* Cd3SeTe2 (P2, No. 3), neutral Se_Te center (site 1 of 3), 24-atom cell, from the pure elements: HSE06 defect formation enthalpy ΔHf -0.27 eV
* ordered Ge0.625Si0.375 (Amm2, No. 38), neutral Si_Ge center (site 3 of 4), 48-atom cell, Ge-rich: r2SCAN defect formation enthalpy ΔHf -0.03 eV
* La3W2N6 (I4/mmm), neutral B interstitial, 33-atom cell, from the pure elements: PBEsol defect formation enthalpy ΔHf 1.30 eV
* CuGaO4Pd (Imma, No. 74), neutral Cu_Pd center, 28-atom cell, from the pure elements: MS-B86bl (remark: doubtful: it includes the strain energy of another functional's geometry) defect formation enthalpy ΔHf -0.26 eV
* BiSe5Y6 (C2/m, No. 12), neutral N_i center, 36-atom cell, from the pure elements: r2SCAN defect formation enthalpy ΔHf -1.83 eV
* Ba4C2CuNaO10 (I-42m, No. 121), neutral Ba_i center, 36-atom cell, from the pure elements: PBEsol defect formation enthalpy ΔHf 2.16 eV
* CrNi7 (Fm-3m), neutral Ni vacancy (next to 2 Cr and 10 Ni), 32-atom cell, Ni-rich: BEEF-vdW (remark: doubtful: it includes the strain energy of another functional's geometry) defect formation enthalpy ΔHf 1.30 eV
* cristobalite-type GeO2 (P41212, No. 92), neutral v_Ge center, 24-atom cell, O-rich: PBEsol defect formation enthalpy ΔHf 6.55 eV
* Br5ClCs2W (I4mm, No. 107), neutral W_i center, 36-atom cell, from the pure elements: PBEsol defect formation enthalpy ΔHf 3.22 eV
* IrMo5V6 (Immm, No. 71), neutral Va_V center (8-fold site), 24-atom cell, from the pure elements: MACE-MPA-0 (machine-learned potential) defect formation enthalpy ΔHf 3.40 eV
* La3HfSb5 (P63/mcm), neutral La vacancy, 36-atom cell, from the pure elements: r2SCAN (remark: doubtful) defect formation enthalpy ΔHf 4.46 eV
* CaLaAuCu (F-43m), neutral Au-on-La antisite, 32-atom cell, from the pure elements: HSE06 (remark: doubtful: it includes the strain energy of another functional's geometry) defect formation enthalpy ΔHf 1.47 eV
* Cd4HgSeTe4 (Cm), neutral Te vacancy (next to 4 Cd), 30-atom cell, from the pure elements: r2SCAN defect formation enthalpy ΔHf 2.85 eV
* Ga6InSb7 (P1, No. 1), neutral v_Sb center (site 5 of 7), 28-atom cell, from the pure elements: rVV10 (remark: doubtful: it includes the strain energy of another functional's geometry) defect formation enthalpy ΔHf 1.90 eV
* As2Ga3In5P6 (Pm, No. 6), neutral v_P center (site 5 of 6), 32-atom cell, from the pure elements: MS0 (remark: doubtful: it includes the strain energy of another functional's geometry) defect formation enthalpy ΔHf 2.48 eV
* SiSn3Zr5 (P63/mcm, No. 193), neutral Si_Sn center, 36-atom cell, from the pure elements: r²SCAN+SOC (remark: doubtful: it includes the strain energy of another functional's geometry) defect formation enthalpy ΔHf -0.03 eV
* LaNi3Zn2 (P6/mmm), neutral La vacancy, 36-atom cell, from the pure elements: PET-OMat-S (machine-learned potential) defect formation enthalpy ΔHf 1.76 eV
* PdPt4S8 (R-3m, No. 166), neutral v_S center (3-fold site), 26-atom cell, from the pure elements: LDA (remark: doubtful: it includes the strain energy of another functional's geometry) defect formation enthalpy ΔHf 2.90 eV
* Al3Hf12Ti (P4/mmm, No. 123), neutral Hf_i center, 32-atom cell, from the pure elements: r2SCAN defect formation enthalpy ΔHf 3.40 eV
* C2HfTa3 (P63/mmc, No. 194), neutral v_Ta center (6-fold site), 48-atom cell, from the pure elements: optPBE-vdW (remark: doubtful: it includes the strain energy of another functional's geometry) defect formation enthalpy ΔHf 4.54 eV
* CaGe3S4 (Pm, No. 6), neutral v_S center (site 4 of 4), 32-atom cell, from the pure elements: MACE-MPA-0 (machine-learned potential) (remark: doubtful: it includes the strain energy of another functional's geometry) defect formation enthalpy ΔHf 1.71 eV
* ordered Sn0.25Ge0.3125Si0.4375 (P3m1, No. 156), neutral v_Ge center (site 5 of 5), 48-atom cell, from the pure elements: r2SCAN (remark: doubtful) defect formation enthalpy ΔHf 1.24 eV
* Ga8TeSe3S4 (Pm), neutral Ga-on-Se antisite (site 2 of 3), 32-atom cell, from the pure elements: rVV10 defect formation enthalpy ΔHf 2.59 eV
* CaGa3Zn (I-4m2, No. 119), neutral v_Ga center (5-fold site), 25-atom cell, from the pure elements: HSE06 (remark: doubtful: it includes the strain energy of another functional's geometry) defect formation enthalpy ΔHf 1.17 eV